1. amorphous indium gallium oxide with an atomic In:Ga ratio of 1:5, Ga atom (with a share of the trapped electrons; neighbours O at 1.87, 1.88 and 1.92 Å; nearest metal Ga at 2.41 Å; 2.88 Å from the defect) at interstitial H (charge -1; as a hydroxyl; nearest metals Ga at 2.6 Å, Ga at 2.7 Å, Ga at 2.8 Å, Ga at 2.9 Å and Ga at 3.0 Å): LAK ΔSCF on r2SCAN geometries (remark: not checked against measurements; a learned potential made the glass; metals trap two of the electrons, and in HSE06 such forms are almost never as stable as charge +1; includes a lasting rearrangement of the glass; without the cell's charged background, about 0.2 eV higher per unit of positive charge) core-electron binding energy shift ΔCEBE of Ga 2p from the Ga mean in the defect-free film -0.63 eV
2. amorphous indium gallium oxide with an atomic In:Ga ratio of 1:2, Ga atom (neighbours O at 1.90, 1.98, 1.99, 2.00 and 2.00 Å; nearest metal Ga at 3.22 Å), quenched structure 3, no defects: LAK ΔSCF on r2SCAN geometries (remark: not checked against measurements; a learned potential made the glass) core-electron binding energy shift ΔCEBE of Ga 2p from the Ga mean in the defect-free film 0.33 eV
3. amorphous Ga-Zn oxide (Ga:Zn = 5:1), Ga atom (neighbours O at 1.83, 1.84, 1.86 and 1.87 Å; nearest metal Ga at 2.88 Å; 2.1 Å from the defect) at an O vacancy (charge +2; the missing O was bonded to 4 Ga; nearest metals Ga at 2.0 Å, Ga at 2.1 Å, Ga at 2.3 Å, Ga at 2.4 Å and Ga at 3.6 Å): HSE06 ΔSCF on r2SCAN geometries (remark: not checked against measurements; a learned potential made the glass; without the cell's charged background, about 0.2 eV higher per unit of positive charge) core-electron binding energy shift ΔCEBE of Ga 2p from the Ga mean in the defect-free film 0.62 eV
4. HfO2 on InGaZn4O7 (both amorphous), Ga atom (bonded to 3 O at 1.81 to 2.21 Å and 1 N at 1.83 Å; bonded to the added N; 0.2 Å into the amorphous InGaZn4O7 from the interface) at an O vacancy with 2 N in place of 2 O beside it (charge +6; 1.3 Å into the amorphous InGaZn4O7 from the interface) in a stack: HSE06 ΔSCF (remark: atoms' shifts narrowly missed their lab check; one small model of the interface; includes a wider rearrangement of the stack; an unsure alignment; atoms move off their sites; the defect has rebonded away from its first site) ΔBE (Ga 2p, same atom, with defect minus without) 0.92 eV
5. amorphous 3:2:1 indium-gallium-zinc oxide, Ga atom (neighbours O at 1.87, 1.89 and 1.92 Å; H at 1.68 and 1.79 Å; nearest metal Ga at 3.15 Å; 1.59 Å from the defect) at an O vacancy holding two H (charge 0; as two H on metals; the missing O was bonded to 2 In and 2 Ga; nearest metals Ga at 1.6 Å, Ga at 1.9 Å, In at 2.9 Å, In at 3.4 Å and In at 3.5 Å): r2SCAN ΔSCF (remark: not checked against measurements; a learned potential made the glass; includes a lasting rearrangement of the glass) core-electron binding energy shift ΔCEBE of Ga 2p from the Ga mean in the defect-free film 0.23 eV